Formula & System & Method & Remark & Result \\
\hline
reaction Ru(chd)* → Ru* + chd* on Ru(0001) precovered with 1.9 C6H6 per nm² & 1.59 nm² cell, chd: 1,3-cyclohexadiene & rev-vdW-DF2 & this method puts whole depositions too far uphill & surface reaction energy ΔE, each adsorbate in its own cell 0.37 eV \\
SiI* → I* + Si* on Mo(110) & - & rev-vdW-DF2 & not checked against measurements & surface reaction energy ΔE, each adsorbate in its own cell -1.29 eV \\
bare TiN(100) & reaction Ru(tmm)(CO)3 → Ru(tmm)(CO)2* + CO* (Ru(tmm)(CO)3 = tricarbonyl(trimethylenemethane)ruthenium) at a full inhibitor layer of acetic acid (bound by AcOH → C2H3O2* + ½ H2; 5.6 per nm²), less one molecule per cell,, 1.78 nm² cell & r²SCAN+rVV10 & not checked against measurements & final-state energy with products adsorbed, relative to reactants at infinite separation -0.09 eV \\
methylated amorphous SiO$_{2}$ with 2.8 × 10¹⁴ Si-CH$_{3}$/cm² and 1.4 × 10¹⁴ OH/cm² (SiOCH model) & reaction O-H* + Ru(cymene)(chd) → O-Ru(cymene)(chd·H)* (Ru(cymene)(chd) = (1,3-cyclohexadiene)(p-cymene)ruthenium) at a full inhibitor layer of bis(dimethylamino)dimethylsilane (bound by SiMe2(NMe2)2 + H* → SiC4H12N* + C2H7N; 0.7 per nm²), 1.45 nm² cell & rev-vdW-DF2//r²SCAN+rVV10 & not checked against measurements; one patch of a glass that a learned potential made; the slab may have a lower form & final-state energy with products adsorbed, relative to reactants at infinite separation -0.30 eV \\
a-TiO$_{2}$ slab with 4.1 surface OH per nm² & reaction [C4H10O3P]H* + Hf(NMe2)4 → [C4H10O3P]Hf(NMe2)3* + HNMe2 (Hf(NMe2)4 = tetrakis(dimethylamido)hafnium) at a full inhibitor layer of butylphosphonic acid (bound by BuPO3H2 + OH* → PC4H10O3* + H2O; 3.4 per nm²), less one molecule per cell,, 1.46 nm² cell & HSE06-D3(BJ)//r²SCAN+rVV10 & not checked against measurements; one patch of a glass that a learned potential made; the reference layer relaxed to a lower form & final-state energy with products adsorbed, relative to reactants at infinite separation -2.31 eV; reaction energy from the separated reactants to the separated products -1.84 eV \\
reaction Ti(CH3)2Cp2* → Ti(CH2)(CH3)Cp2* + H* on Si-terminated C54-TiSi2(111) & - & r²SCAN+rVV10//rev-vdW-DF2 & this method puts whole depositions too far uphill & surface reaction energy ΔE, each adsorbate in its own cell -0.59 eV \\
O$_{2}$* dissociation to 2 O* on Rh(111) pre-covered with 11.9 O atoms/nm² & 1.01 nm² cell & r²SCAN+rVV10//rev-vdW-DF2 & not checked against measurements; the slab's lower magnetic state isn't used & surface reaction energy ΔE, each adsorbate in its own cell -1.78 eV \\
a-Al$_{2}$O$_{3}$ slab with 7.2 surface OH per nm² & reaction O-H* + AsH3 → O-AsH2* + H2, 1.11 nm² cell & r²SCAN+rVV10 & not checked against measurements; a product has no bond to the surface, and might desorb; includes a surface proton's move; one patch of a glass that a learned potential made; the slab has a lower form & final-state energy with products adsorbed, relative to reactants at infinite separation 0.42 eV; reaction energy from the separated reactants to the separated products 0.54 eV; overall energy change from isolated reactants to isolated products (with annealing of the surface) 0.22 eV; ΔE$_{des}$ (gaseous product) 0.12 eV \\
reaction Rh(C2H4)(Cp)* → Rh(Cp)* + C2H4* on Al/Rh-terminated RhAl(110) & - & r²SCAN+rVV10//rev-vdW-DF2 & this method puts whole depositions too far uphill & surface reaction energy ΔE, each adsorbate in its own cell -0.49 eV \\
amorphous Si$_{3}$N$_{4}$ with surface densities of 4.3 NH$_{2}$ and 4.3 NH per nm² & reaction N-H* + MoCl5 → N-MoCl4* + HCl at a full inhibitor layer of benzoic acid (bound by PhCOOH + NH2* → C7H5O2* + NH3; 4.3 per nm²), 1.16 nm² cell & r²SCAN+rVV10 & not checked against measurements; its edge-sharing tetrahedra may be unusually reactive; one patch of a glass that a learned potential made; the slab has a lower form & reaction energy from the separated reactants to the separated products 1.82 eV \\
SiF(CH$_{3}$)$_{2}$* dissociation to Si(CH$_{3}$)$_{2}$* + F* at the (111) surface of iridium & - & rev-vdW-DF2 & not checked against measurements & surface reaction energy ΔE, each adsorbate in its own cell 1.00 eV \\